Simulation summary

LDA gives LaPu2B6C3 (space group R-3m, no. 166) (remark: not the ground state; doubtful: it includes the strain energy of another functional's geometry) a formation energy referenced to the R-3m phases of PuB2C and LaB2C of -4.571 meV atom⁻¹.